Computed values

compound	system	theory	remark	length of the breaking Ir-C bond in the transition state [Å]	absolute value of the transition-state imaginary frequency, frozen slab [cm-1]	transition-state net Bader charge of the adsorbate [e]	zero-point energy correction to the forward activation energy [eV]
Ir(CH2CHCH2)(CH2CCH2)* fragmentation step giving Ir(CH2CHCH2)* + CH2CCH2* on an Ir(111) slab	-	rev-vdW-DF2	-	2.82	59	-0.06	-0.03
the reaction Ir(CH3)(CO)3* → Ir(CO)3* + CH3* on Al/Ir-terminated IrAl(110)	-	rev-vdW-DF2	-	2.63	205	-1.49	-0.10
reaction Ir(EtCp)(cod)* → Ir(cod)* + (EtCp)* on Si-terminated IrSi(011) (axes b < a < c)	cod: 1,5-cyclooctadiene	rev-vdW-DF2	the barrier may be far too high, as the path may not begin at the reactant's lowest pose; DFT didn't follow the whole path	2.36	60	-0.50	-0.07